Simulation summary

formula  symmetry  case  theory  result
BaAlGe  #187  -  DFT-PBEsol  density of electronic states g(E) within roughly 0.2 eV on either side of the Fermi level 0.561 states/eV per atom; mean Fermi velocity ⟨vF⟩ 4.476 10⁵ m/s
Si2CSn  #25  at 2.5 GPa  revTPSS  density of electronic states g(E) within roughly 0.2 eV on either side of the Fermi level 0.239 states/eV per atom; mean Fermi velocity ⟨vF⟩ 8.620 10⁵ m/s
NiO2  #63  constrained to the CuO2 lattice  optB86b-vdW  density of electronic states g(E) within roughly 0.2 eV on either side of the Fermi level 0.628 states/eV per atom
CoAl3  P4/mmm  -  DFT-PBE  density of electronic states g(E) within roughly 0.2 eV on either side of the Fermi level 0.454 states/eV per atom; mean Fermi velocity ⟨vF⟩ 5.760 10⁵ m/s; Voigt–Reuss–Hill shear modulus 28.42 GPa; polycrystalline Young's modulus (Hill) 78.28 GPa; elastic modulus C11 211.3 GPa; elastic modulus C12 70.98 GPa
Cu2PbPAs  #99  at 4 GPa  DFT-PBE  density of electronic states g(E) within roughly 0.2 eV on either side of the Fermi level 0.343 states/eV per atom
HfNbO4  R-3m  on the lattice of HfTiO4  RPBE+U  density of electronic states g(E) within roughly 0.2 eV on either side of the Fermi level 1.016 states/eV per atom
PtNiGeSi  #11  uniaxially strained by +2% along [100]  DFT-PBE  density of electronic states g(E) within roughly 0.2 eV on either side of the Fermi level 0.363 states/eV per atom; E_strained − E_unstrained 2.689 meV per atom; axial stress under uniaxial loading (tensile positive) 3.140 GPa
Ca2LaCP  P4mm  -  PBEsol+SOC  density of electronic states g(E) within roughly 0.2 eV on either side of the Fermi level 0.087 states/eV per atom
Ge3C2  Imm2  -  DFT (LDA)  density of electronic states g(E) within roughly 0.2 eV on either side of the Fermi level 0.146 states/eV per atom
Nb2CuAl  #47  biaxial ε∥ = +2%, (001) plane  LAK  density of electronic states g(E) within roughly 0.2 eV on either side of the Fermi level 0.613 states/eV per atom; mean Fermi velocity ⟨vF⟩ 3.917 10⁵ m/s
Fe5Pt2Ni3  #10  at 8 GPa  DFT-PBEsol  density of electronic states g(E) within roughly 0.2 eV on either side of the Fermi level 0.654 states/eV per atom; spin polarization near EF -30.95 %; maximum local spin moment 2.609 μ_B
HfReS3Se  #156  constrained to the MoReS3Se lattice  r2SCAN+rVV10  density of electronic states g(E) within roughly 0.2 eV on either side of the Fermi level 0.769 states/eV per atom